Q: What does r2SCAN+rVV10 give for monazite-type CaSeO4 [P21/c]?
A: The ρ_calc is 3.94 g cm⁻³, the energy relative to competing phases is 14 meV per atom and the cohesive energy E_c is 4.58 eV atom⁻¹.
As measured, CaSeO4 (tetragonal, I41/a) has a density of 3.93 g/cm³.

Task: estimate the r²SCAN result for AcN (actinium nitride) [Fm-3m, cubic].
Answer: ρ_calc 9.44 g cm⁻³, energy relative to competing phases 5 meV per atom, cohesive energy E_c 5.44 eV atom⁻¹ and DOS(E_F) 0.03 per eV per atom

Task: estimate the r²SCAN result for C₃Mo₂Th₂ [C2/m, monoclinic].
Answer: ρ_calc 10.27 g cm⁻³, energy relative to competing phases -67 meV per atom, cohesive energy E_c 6.94 eV atom⁻¹ and DOS(E_F) 0.33 per eV per atom

Task: estimate the r²SCAN result for Ge₅La₈S [I-4, tetragonal].
Answer: ρ_calc 6.23 g cm⁻³, energy relative to competing phases 39 meV per atom, cohesive energy E_c 4.96 eV atom⁻¹ and DOS(E_F) 1.01 per eV per atom

Q: What does r²SCAN give for C₃GaNb₄ [P6₃/mmc, hexagonal]?
A: The ρ_calc is 7.69 g cm⁻³, the energy relative to competing phases is -12 meV per atom, the cohesive energy E_c is 7.09 eV atom⁻¹ and the DOS(E_F) is 0.28 per eV per atom.

Task: estimate the r²SCAN result for Sc2CO [R-3m].
Answer: ρ_calc 4.09 g cm⁻³, energy relative to competing phases 20 meV per atom, cohesive energy E_c 6.75 eV atom⁻¹ and DOS(E_F) 0.02 per eV per atom

Q: What does r²SCAN give for Al5As3Se3 [Pmm2]?
A: The ρ_calc is 3.75 g cm⁻³, the energy relative to competing phases is 6 meV per atom and the cohesive energy E_c is 3.90 eV atom⁻¹.

Q: What does r²SCAN give for Li₃Nb₃O₁₂Te [P1, triclinic]?
A: The ρ_calc is 4.94 g cm⁻³, the energy relative to competing phases is 10 meV per atom and the cohesive energy E_c is 5.60 eV atom⁻¹.

Q: What does r²SCAN give for CoGa₂Hf [I4mm, tetragonal]?
A: The ρ_calc is 10.54 g cm⁻³, the energy relative to competing phases is -27 meV per atom, the cohesive energy E_c is 4.67 eV atom⁻¹ and the DOS(E_F) is 0.41 per eV per atom.

Q: What does r2SCAN+rVV10 give for As₄CdGeIn₂ [I-4, tetragonal]?
A: The ρ_calc is 5.59 g cm⁻³, the energy relative to competing phases is 20 meV per atom, the cohesive energy E_c is 3.09 eV atom⁻¹ and the DOS(E_F) is 0.00 per eV per atom.

Q: What does r2SCAN+rVV10 give for stibnite Sb2S3 [Pnma]?
A: The ρ_calc is 4.57 g cm⁻³, the energy relative to competing phases is -68 meV per atom and the cohesive energy E_c is 3.28 eV atom⁻¹.
In experiments on Sb2S3 (Pnma), the density is 4.64 g/cm³ (288 to 298 K) and the cohesive energy is 3.12 eV per atom (heats of formation).

Q: What does r²SCAN give for LaN₃Tc [C2/c, monoclinic]?
A: The ρ_calc is 5.74 g cm⁻³, the energy relative to competing phases is 65 meV per atom, the cohesive energy E_c is 5.69 eV atom⁻¹ and the DOS(E_F) is 0.24 per eV per atom.

Task: estimate the r²SCAN result for pyrite-type NiS2 [Pa-3].
Answer: ρ_calc 4.42 g cm⁻³, energy relative to competing phases -52 meV per atom and cohesive energy E_c 3.95 eV atom⁻¹
Experimentally, it has a density of 4.45 g/cm³ (vaesite, pyrite type, X-ray density from cell).

Q: What does vdW-DF-cx give for Sr₂N (strontium subnitride) [R-3m, rhombohedral]?
A: The ρ_calc is 3.66 g cm⁻³, the energy relative to competing phases is -90 meV per atom and the DOS(E_F) is 0.33 per eV per atom.
Experimentally, it has a density of 3.547 g/cm³ (X-ray).

Q: What does r²SCAN give for CsCl-type magnesium oxide?
A: The ρ_calc is 3.71 g cm⁻³, the energy relative to competing phases is 810 meV per atom and the cohesive energy E_c is 4.44 eV atom⁻¹.
As measured, MgO (Fm-3m) has a cohesive energy of 998.57 kJ/mol (298.15 K, atomisation enthalpy at 298 K). As measured, MgO (periclase, Fm-3m) has a density of 3.6 g/cm³ (specific gravity).

Task: estimate the r2SCAN+U result for O₇SrV₃ [Pmmn, orthorhombic].
Answer: ρ_calc 3.92 g cm⁻³ and energy relative to competing phases 10 meV per atom

Task: estimate the r²SCAN result for BaCuScSe₃ [Cmcm, orthorhombic].
Answer: ρ_calc 5.53 g cm⁻³, energy relative to competing phases -56 meV per atom and cohesive energy E_c 4.66 eV atom⁻¹

Task: estimate the r²SCAN result for Sc₂SnTe₄ [C2/m, monoclinic].
Answer: ρ_calc 5.26 g cm⁻³, energy relative to competing phases 35 meV per atom and cohesive energy E_c 3.98 eV atom⁻¹

Q: What does r²SCAN give for La₂Zn₁₇ [R-3m, rhombohedral]?
A: The ρ_calc is 7.44 g cm⁻³, the energy relative to competing phases is -3 meV per atom, the cohesive energy E_c is 2.02 eV atom⁻¹ and the DOS(E_F) is 0.21 per eV per atom.

Task: estimate the r²SCAN result for Fe₆SiTc [Cmmm, orthorhombic].
Answer: ρ_calc 7.97 g cm⁻³, energy relative to competing phases 136 meV per atom, cohesive energy E_c 4.88 eV atom⁻¹ and DOS(E_F) 0.73 per eV per atom

Q: What does r²SCAN give for Cu₂RuZn₅ [I4/mmm, tetragonal]?
A: The ρ_calc is 8.91 g cm⁻³, the energy relative to competing phases is 6 meV per atom, the cohesive energy E_c is 2.82 eV atom⁻¹ and the DOS(E_F) is 0.31 per eV per atom.

Task: estimate the r²SCAN result for C₂Hf₄N [C2/m, monoclinic].
Answer: ρ_calc 12.86 g cm⁻³, energy relative to competing phases 96 meV per atom, cohesive energy E_c 7.69 eV atom⁻¹ and DOS(E_F) 0.31 per eV per atom

Q: What does r²SCAN give for Sr3MgGeN4 [Pnna]?
A: The ρ_calc is 4.68 g cm⁻³, the energy relative to competing phases is -23 meV per atom and the cohesive energy E_c is 4.20 eV atom⁻¹.

Q: What does r²SCAN give for Ca2V2O7 [P-1]?
A: The ρ_calc is 3.38 g cm⁻³, the energy relative to competing phases is -45 meV per atom and the cohesive energy E_c is 6.04 eV atom⁻¹.